First-principles data

According to BEEF-vdW, the sodium calcium tantalum nitride Na3CaTa4N8 (#166) (remark: doubtful: it includes the strain energy of another functional's geometry) has a mixing energy relative to CaTaN2 and NaTaN2 in the R-3m structure of -5.337 meV atom⁻¹.